the Σ17 (530)[001] symmetric tilt grain boundary in C11b MoSi2 was studied in r2SCAN, where its shortest Mo-Mo distance equals 2.97 Å, its shortest Mo-Si distance equals 2.41 Å and its shortest Si-Si distance equals 2.38 Å.